DFT results

Task: estimate the r2SCAN+D4 result for Sb$_2$OCl$_8$ (No. 2).
Answer: calculated min. direct gap 2.09 eV